Computed values

RhH(PF$_{3}$)$_{4}$ on Rh(111) / rev-vdW-DF2 (remark: this method missed its lab check on binding energies; an adsorbed state has a lower form, perhaps behind a barrier) / harmonic ΔG$_{ads}$ at 200 °C, 10 Pa 0.32 eV / harmonic ΔG$_{ads}$ at 300 °C, 10 Pa 0.63 eV / harmonic ΔG$_{ads}$ at 400 °C, 10 Pa 0.94 eV